Mo6Nb2C3N5 [P3m1] / optB88-vdW / density of states within about 0.4 eV of the Fermi level: 0.340 states/eV per atom
Y2Cr2C3 [C2/m], N substituting for C (3-fold site), 1 in 12 / DFT-HSE06 / density of states within about 0.4 eV of the Fermi level: 0.373 states/eV per atom
MoNbTa6 [Cmmm], neutral Nb antisite on the Mo site, 32-atom simulation cell / DFT-HSE06 / density of states within about 0.4 eV of the Fermi level: 1.035 states/eV per atom
Ru2Zr3Mg [P4/mmm] / DFT-PBEsol / density of states within about 0.4 eV of the Fermi level: 0.599 states/eV per atom
Ta3Mg5N8 [R-3m], neutral vacancy on the N sublattice (next to 3 Mg and 3 Ta), 32-atom simulation cell / SCAN+rVV10 / density of states within about 0.4 eV of the Fermi level: 0.182 states/eV per atom
Ti4Zr2C5 [C2/m], Na substituting for Zr, 1 in 6 / DFT-PBEsol / density of states within about 0.4 eV of the Fermi level: 0.376 states/eV per atom
GaIn4Ag3Ba2 [P-4m2], neutral vacancy on the Ba sublattice, 30-atom simulation cell / DFT-PBEsol (remark: doubtful: it relaxed to a cell whose proportions differ from the given one's by over 8%) / density of states within about 0.4 eV of the Fermi level: 0.535 states/eV per atom
ZnAuLaAs2 [P3m1] / DFT-HSE06 / density of states within about 0.4 eV of the Fermi level: 0.035 states/eV per atom